Calculated properties

At the r2SCAN+U level, K3NiNp2O9 (space group P3m1) shows a heat of formation of -2.4 eV per atom. At the r2SCAN+U level, CsAgPuCl5 (space group C2/c) shows a local magnetic moment on Pu of 4.72 μB.